Computed values

Q: What does r2SCAN meta-GGA give for Na$_{2}$PbBr$_{4}$ (Cmmm)?
A: The average electron effective mass is 0.57 m_0.